{"formula": "Mo(110)-(2×1) with 0.5 ML of O in threefold hollow sites", "case": "surface Mo atom (bonded to O and 10 Mo, and to C of the adsorbate; 1.1 Å below the adsorbate-free surface's top heavy atom; one of 2 alike) beside reacted HfCp2Me2 (split into C11H13Hf (on O) and CH3 (on Mo)), coverage 0.89 per nm²", "xc": "PBEsol ΔSCF on r2SCAN+rVV10 geometries", "remark": "its lab check passed, but had no case like this; other products may be lower", "core-level Mo 3d5/2 binding energy (from the Fermi level, calibrated to one measured line) [eV]": 228.09, "core-level Mo 3d5/2 binding-energy shift (relative to the substrate's own line) [eV]": 0.19}